First-principles data

Task: estimate the PBE result for SnNiCo$_3$Mn$_3$ (Pmm2, No. 25).
Answer: formation energy -0.04 eV/atom

Task: estimate the HSE06 result for ScLuF$_6$ (Fm$\bar{3}$m, No. 225).
Answer: computed band gap 9.43 eV

Task: estimate the r2SCAN result for Be$_2$Eu$_3$Si$_4$ (P$\bar{6}$2m, No. 189).
Answer: formation energy -0.56 eV/atom

Task: estimate the r²SCAN+D4 result for Nb$_2$O$_3$ (C2/c, No. 15).
Answer: density 6.74 g/cm³, energy above competing phases 158 meV/atom and states at Fermi level 0.36 per eV per atom

Task: estimate the r²SCAN+U fit to orders result for calcite-type VBO3 (R-3c) (transition: Curie).
Answer: Curie-Weiss temperature by the fit to orders 79 K, magnon bandwidth by the fit to orders 43 meV and spin-wave stiffness by the fit to orders 43 meV Å²

Task: estimate the r2SCAN result for Cs3NbO2(O2)2 (P1).
Answer: volume 22.0 Å³/atom

Q: What does r²SCAN+U give for Rb2MnF5 (P4/mmm)?
A: The density is 3.52 g/cm³ and the energy above competing phases is -13 meV/atom.

Task: estimate the r2SCAN result for Ti$_3$PO$_2$ (P$\bar{3}$m1, No. 164).
Answer: volume 11.7 Å³/atom

Task: estimate the r²SCAN+rVV10 result for BeMnSi (P4/nmm, No. 129).
Answer: density 4.60 g/cm³, energy above competing phases 176 meV/atom, cohesive energy 4.18 eV/atom and states at Fermi level 0.22 per eV per atom

Q: What does r2SCAN give for ZnNb$_2$Ti (P4$_2$/mmc, No. 131)?
A: The volume is 16.7 Å³/atom.

Task: estimate the r2SCAN result for Li$_7$N$_2$F (P$\bar{3}$m1, No. 164).
Answer: magnetic moment 0.00 μB/atom

Task: estimate the r²SCAN+rVV10 result for Tl2PdI4Cl2 (Pc).
Answer: density 6.19 g/cm³, energy above competing phases 31 meV/atom and cohesive energy 2.56 eV/atom